Computed values

LC-ωPBE-D3(BJ)/SMD//B3LYP-D4 gives Si–Si bond breaking in Si(OH)₃–Si(OH)₃ by the F⁻ ion in aqueous medium, a molecular cluster model of silicon (3 further explicit waters, etchant at 1 mol/L, associative path) (remark: this method missed its lab check; in ωB97M-V/SMD it lies below a neighboring minimum, so is no barrier from that side) a G(TS3, H transfer) − G(isolated reactants) at 25 °C of 58.3 kJ/mol. rev-vdW-DF2 gives the reaction Ir(C2H4)2(acac)* + H* → Ir(C2H4)2* + Hacac* on Ir(100) (Hacac: acetylacetone (enol), acac: acetylacetonate) (remark: the saddle is only one stage's, and another may be higher; DFT didn't follow the whole path; an earlier saddle may be higher) a r(Ir···O) of the scissile bond in the transition structure of 3.00 Å, a dTS(O-H), forming bond of 1.31 Å, an absolute value of the transition-state imaginary frequency, frozen slab of 1326 cm⁻¹, a net Bader charge of the adsorbate at the transition state of -0.20 e and a zero-point energy correction to the forward activation energy of -0.01 eV. LAK on r2SCAN geometries predicts that an In atom (bonded to 4 O; 3.49 Å from the defect) at interstitial H (charge -1; as H on metal; nearest metals Zn at 1.7 Å, Zn at 1.7 Å, Zn at 2.1 Å, In at 3.4 Å and Zn at 3.5 Å) in amorphous In-Zn oxide (In:Zn = 1:1) (remark: such values missed their lab check, which had only other elements; a learned potential made the glass; usually not the lowest form at this charge; includes a lasting rearrangement of the glass) has a quadrupole coupling constant C_Q of ¹¹⁵In of 395 MHz. DD-RSH-CAM gives Pt on Al's site in InAl3As4 [P-43m] (an ordered alloy) a ZPL position for electron capture by a center of charge 0 of 1.24 eV, an E_rel (e⁻ capture at q = 0) of 0.17 eV, a mean phonon energy of the q → q − 1 electron-capture transition with q = 0 of 25 meV, a lower-bound estimate of the Huang–Rhys parameter S for electron trapping in charge state 0 of 7.0, a classical NMP barrier (e⁻ capture, initial charge state 0) of 1.64 eV and an emission peak energy for radiative electron capture in charge state 0 of 1.07 eV. PBEsol ΔSCF on r2SCAN+rVV10 geometries gives a Ga atom (bonded to 3 C, and to N of the surface) of intact adsorbed GaEt3 on Si(100)-(2×1), with one NH2 and one H on each dimer, and every NH2 on the same side of the row (coverage 0.85 per nm²) (remark: not checked against measurements) a Ga 2p3/2 core-level shift (CLS) vs. gas-phase TEGa Ga bonded to 3 C of -2.79 eV. rev-vdW-DF2 predicts that Mo(N(CH₃)₂)4 adsorbed on the Mo(321) surface carrying 5.4 preadsorbed Si atoms per nm² (1.67 nm² cell) (remark: this method missed its lab check on clean surfaces) has an energy of adsorption (negative = exothermic) of -1.28 eV. DFT (r2SCAN) predicts that a defect pair of Si at the Hf position and Si at the Hf position in monoclinic hafnium oxide (charge +1, C1 symmetry, local vibrational mode: the highest of 2, mainly a stretch of O-Si) (remark: its lab check passed, but had no case like this) has an isotopic shift of the harmonic frequency on replacing both ²⁸Si atoms of the defect with ³⁰Si of -5.2 cm⁻¹ and a Δω_harm (¹⁶O → ¹⁸O at an O site 1.64 Å from the defect Si) of -39.2 cm⁻¹. r2SCAN+rVV10 on rescaled rev-vdW-DF2 geometries predicts that inward H transport at the spin-polarized, ferromagnetic Ni(100) surface (1.8 H atoms/nm², from its most stable site up to 2.15 Å deep to that 2.15 to 4.3 Å deep) (remark: the same calculation in rev-vdW-DF2 missed its lab check) has an overall energy barrier without zero-point correction of 0.34 eV. BEEF-vdW on rev-vdW-DF2 geometries gives an ordered monolayer of the amine C10H6F17N (R-NH2 → RNH2*, R = 1H,1H,2H,2H-perfluorodecyl) on clean Pt(111) (2.5 molecules per nm², 1 per cell) (remark: this kind of calculation missed its lab check; such changes were mostly too negative) a ΔΦ of -1.35 eV. RPBE//r2SCAN+rVV10 predicts that the reaction HI(g) → I(surface) + 1/2 H2(g) on I-adsorbed Ru(101̄0) (θ = 13.1 I/nm², initially adsorbate-free surface) (0.92 nm² cell) (remark: r2SCAN+rVV10 missed its lab check; a rebuilt layer, which a real surface needn't reach; its electronic state is in doubt; r2SCAN+rVV10's magnetism here may be an artefact) has a mean reaction energy between zero coverage and this coverage of -0.56 eV. r2SCAN with half a core hole predicts that an O atom (neighbours In at 2.13 Å (which has 6 O), In at 2.17 Å (5 O), In at 2.27 Å (6 O), In at 2.27 Å (6 O)) in amorphous In-Zn oxide (In:Zn = 1:2) (defect-free, quenched sample 3, 1 eV broadening, energy scale calibrated to ZnO's measured peak) (remark: not checked against measurements; a learned potential made the glass) has an absolute height of the 1st of 2 peaks in the oxygen K-edge absorption spectrum of 1.13 Mb and an oxygen K-edge photoabsorption cross section at peak 2 of 2 of 1.24 Mb. HSE06 on r2SCAN geometries gives interstitial silver at the 30° Shockley partial with an cadmium core in cadmium telluride [F4̄3m] (Burgers vector 1/6⟨112⟩, line along ⟨110⟩, glide plane (111), core structure: glide set, unreconstructed, one defect per 18.5 Å of line) (remark: not checked against measurements) a lowest-formation-energy charge state in the dislocation core, EF at midgap of 1 e and a ground-state charge of the defect in bulk material away from the dislocation, EF at the middle of the band gap of 1 e. DD-r2SCAN predicts that Si at the Y position in cubic yttrium oxide (on the Y site with 6 O neighbours at a mean 2.28 Å, net spin 1 μB at charge 0 and 0 μB at charge -1, in a metastable form at charge -1) (remark: one charge is never the lowest (negative U); a lower electronic state was found; such values missed their lab check) has a vertical photoionisation energy for electron release from charge state -1 of 1.35 eV. r2SCAN on HSE06 geometries gives Bi on Al's site in alpha-Al2O3 [R-3c] (charge +1, spin 1/2, about C3 symmetry, nucleus: O with 4 Al at 1.83 to 2.00 Å, 4.2 Å from the atom with the most spin, mean of 3 alike) (remark: in a test radical the isotropic part was over 25% off the all-electron value) a ¹⁷O hyperfine coupling (Axx + Ayy + Azz)/3 of -6.46 MHz and an electron–nuclear dipolar coupling constant T for ¹⁷O (A∥ = A_iso + 2T) of -2.29 MHz. DD-RSH-CAM gives Zr at the Al position in ordered AlSb₀.₅As₀.₅ [P4̄m2] (an ordered alloy) (remark: spin-orbit coupling matters here, and is left out; less sure for a partly filled d or f shell; this method missed its lab check) an ε(0/1+) − Ev of 0.97 eV and an Ec − ε(0/1+) of 0.46 eV. r2SCAN+rVV10 gives the reaction H2 → H* + H* (dissociative adsorption) on clean Cu(110) (1.08 nm² cell) a ZPE correction to the activation barrier, relative to the adsorbed state of -0.09 eV, a ΔE_ZPE of the TS with respect to the separated reactants of 0.00 eV, a ΔZPE_ads before reaction of 0.10 eV and a ΔZPE of reaction (separated reactants → product) of 0.07 eV. DD-PBE0 on HSE06 geometries gives a defect pair of Si at the As position and an As vacancy in zinc-blende gallium arsenide [F4̄3m] (charge -1, spin 1/2, about C1 symmetry, nucleus: Ga with 3 As at 2.51 to 2.65 Å and 1 Ga at 2.90 Å, 3.57 Å from the atom with the most spin) (remark: this charge is never the stable one) a N↑ − N↓ in the atom's Voronoi cell of 0.046 electrons. optB86b-vdW on r2SCAN geometries predicts that Mn diffusion by exchange with a vacancy in Ni₂Al₃ [P3̄m1] (on Ni's site, paired with a vacancy of Ni) (remark: not checked against measurements) has an Eb(solute–vacancy), with Eb > 0 for attraction of 0.13 eV. DFT (r2SCAN) predicts that an ordered substitutional alloy with C occupying 1/16 of the Ge sites in germanium [Fd3̄m] (neutral Ge15C cell of symmetry F-43m, in tension along [111], other stresses relaxed) has a relative change in volume ΔV/V0 under 1% tensile strain of 0.6 %, a relative change in volume ΔV/V0 under 2.5% tensile strain of 1.7 %, a relative change in volume ΔV/V0 under 5% tensile strain of 3.6 %, a relative change in volume ΔV/V0 under 7.5% tensile strain of 5.4 %, a relative change in volume ΔV/V0 under 10% tensile strain of 7.4 % and a relative change in volume ΔV/V0 under 12.5% tensile strain of 9.3 %. r2SCAN ΔSCF on r2SCAN+rVV10 geometries predicts that an F atom (in a molecule with no bond to the surface; bonded to Cl; accepting an H bond from O; one of 2 alike) of intact adsorbed ClF3 on amorphous InGaZnO₄ with 6.9 OH groups/nm² (coverage 0.86 per nm²) (remark: not checked against measurements; one small patch, and a learned potential made the glass; the surface is metastable, as it has a lower form; at best metastable, as a reacted form is lower; less sure, as electrons probably drifted into a level that the hole pulls down; a charge-transfer final state, so the main line may lie higher) has a ΔBE F 1s vs. gaseous ClF₃ reference averaged over 2 F atoms bonded to Cl of -3.05 eV and a fluorine 1s shift, final-state (screening) part, relative to F bonded to Cl in gaseous ClF₃, averaged over 2 such atoms of -2.18 eV. optB88-vdW//rev-vdW-DF2 gives the reaction Ru(chd)(CO)3* → Ru(chd)(CO)2* + CO* on Al-terminated RuAl(100) precovered with 14.9 Al per nm² (1.61 nm² cell, chd: 1,3-cyclohexadiene) (remark: the same calculation in rev-vdW-DF2 missed its lab check on clean surfaces' barriers; the saddle has no imaginary mode on a rigid slab; the layer is metastable; it binds differently on the clean surface) a difference in gas-referenced transition-state energy between the covered and clean surfaces (covered − clean) of -0.02 eV. HSE06 ΔSCF on r2SCAN+rVV10 geometries gives a surface Zn atom (bonded to 3 O, and to N of the adsorbate; 1.2 Å below the adsorbate-free surface's top heavy atom; one of 2 alike) beside the adsorbed product of the step O-H* + Hf(NMe2)4 → O-Hf(NMe2)3* + HNMe2 on (0001)-oriented wurtzite-phase ZnO, surface-hydroxylated to 5.6 bridging OH groups/nm² (coverage 0.92 per nm²) (remark: its lab check passed, but had no case like this; the slab has an unscreened polarization field; the slab's own field lowers the top's lines by roughly 0.2 eV against the substrate's; its calibration, in a metal, may not carry over; the product may have lower forms) a Zn 2p3/2 core-level binding energy (CLBE, from the surface's pre-adsorption vacuum level, aligned to one measured peak) of 1024.17 eV. PBEsol on r2SCAN geometries gives Sb on W's site in WN [Pm-3m] (rich limits set by the pure elements or spontaneous vacancies, ignoring other compounds) (remark: not checked against measurements) a solution energy of Sb under W-rich conditions, relative to bulk Sb of 4.90 eV and a solution energy of Sb under N-rich conditions, relative to bulk Sb of 3.80 eV. hybrid DFT (HSE06) gives a defect pair of Si at the Zr position and interstitial O in baddeleyite (zirconia) (charge +1, spin 1/2, about C1 symmetry, nucleus: O with 1 Si at 1.78 Å and 2 Zr at 2.10 to 2.22 Å, 2.3 Å from the atom with the most spin) a ¹⁷O HFC principal value Aii (lowest in magnitude) of -1.22 MHz, an intermediate-magnitude principal value of the ¹⁷O hyperfine tensor of -1.32 MHz, a ¹⁷O HFC principal value Aii (greatest in magnitude) of -40.3 MHz and a core contribution to the ¹⁷O Fermi contact term of 10.8 MHz. ωB97M-V/SMD//B3LYP-D4 predicts that the wet-etch step in which aqueous OH⁻ breaks the Zr-O bond of the ZrO₂ cluster model Zr(OH)₃-OZr(OH)₃ (6 further explicit waters, etchant at 1 mol/L, hydrolysis) (remark: this method missed its lab check; the metal has fewer neighbors than in many solids, so may react far more easily than its film; the metal may hold too few waters; ωB97M-V's barriers on metals are below measured ones; forms with a further bridge, which can be much lower, were left out) has a Δ‡G at 25 °C (greatest increase from the reactants or any preceding local minimum) of 47.9 kJ/mol and a common logarithm of the transition-state theory (TST) rate per bond per second in 1 molar etchant at 25 °C of 4.4. LAK on r2SCAN geometries gives an H atom (neighbours Ga at 1.55 Å (which has 4 O), Ga at 2.14 Å (4 O); nearest O at 2.52 and 2.52 Å; H at 2.26 Å) at an O vacancy holding two H (charge 0; as two H on metals; the missing O was bonded to 1 In and 2 Ga; nearest metals Ga at 2.0 Å, Ga at 2.2 Å, In at 2.7 Å, In at 3.4 Å and In at 3.6 Å) in amorphous 3:1:1 indium-gallium-zinc oxide (remark: such values missed their lab check, which had only other elements; a learned potential made the glass) a C_Q(²H) of 0.090 MHz and a quadrupolar asymmetry parameter ηQ of 0.11. DD-r2SCAN gives a defect pair of vanadium at the Si position and interstitial H in 4H-silicon carbide [P6₃mc] (in its lowest form at each charge) (remark: not checked against measurements) a ΔV_rel (q = +1, EF = EV) of 7.2 Å3, a ΔV_rel (q = +1, EF = EC) of 7.7 Å3, a rate of change of the formation energy with equibiaxial tensile strain in (001), charge +1, Fermi level at the top of the valence band of -268 meV/%, a dE_f/dε for uniaxial stress ∥ [100] (ε > 0 in tension, q = +1, EF = E_VBM, min. over orientations) of -111 meV/% and a max. dE_f/dε over orientations (uniaxial stress ∥ [100], tensile ε > 0, q = +1, EF = E_VBM) of -104 meV/%. ωB97X-D3(BJ) predicts that the gas-phase protolysis Ta(OH)3Cl2 + H2O → Ta(OH)4Cl + HCl has a length of the new tantalum–oxygen bond in the first reaction product of 1.90 Å, a Mayer bond index for the Ta-O bond formed in the first product of 1.17, a Hirshfeld atomic charge of tantalum in product 1 of 0.84 e, a r(H–Cl) for the bond formed in the second product of 1.28 Å and a Mayer's bond order for the new hydrogen-chlorine bond in the second-listed product of 0.99. DFT (PBEsol) gives vacancy-compensated HfO₂:Y (space group P42/nmc, 6.25 at.% Y on a cation basis, 1.56% of O sites empty, dopants successively filling neighboring cation planes ⊥ b of the polar phase) (stress-free, Hf30Y2O63 cell) (remark: not checked against measurements; the tetragonal cell is distorted, and is tetragonal only on average; the cell is held, and may deform if free; the atoms moved further after the cell was relaxed, which leaves some stress) an average high-frequency dielectric constant ε∞ of 5.09. DFT (r2SCAN) gives an isolated 3.04 nm thick (111) slab of zirconium nitride [Fm3̄m] (23 atomic layers, both faces Zr-terminated, 300 K, current along [1-21]) (remark: not checked against measurements; magnetic here, unlike the bulk, perhaps spuriously; functionals differ widely on its moments) a ballistic conductance divided by width (Gb/W) of 23.8 G₀/nm, an area-normalized ballistic conductance of 0.605 ×10¹⁵ S/m², a ballistic conductance per unit area relative to bulk of 0.534, a CRTA conductivity divided by the bulk value at identical τ of 0.324 and a proportion of the ballistic conductance G_bal in the spin channel with the higher transmission of 50 %. DD-r2SCAN gives a defect pair of Si on the Hf site and a Hf vacancy in zircon-type hafnium silicate (in its lowest form at each charge) (remark: not checked against measurements) an ε(2−/1−) − Ev of 2.35 eV, a pressure coefficient of the energy separation from the VBM up to the (-1/-2) level of 12 meV/GPa and a linear pressure coefficient of E_CBM − ε(-1/-2) of 12 meV/GPa. DFT (PBEsol) gives Pca2₁ ZrO₂ with 6.25% Na on cation sites, compensated by vacancies on 4.69% of O sites (stress-free, one quasi-random Zr30Na2O61 cell, single domain, axis 1 the long one and 3 along the polarization as counted from fluorite) (remark: not checked against measurements) a second-order elastic constant C44 of 64 GPa, a second-order elastic constant C55 of 65 GPa and a second-order elastic constant C66 of 88 GPa.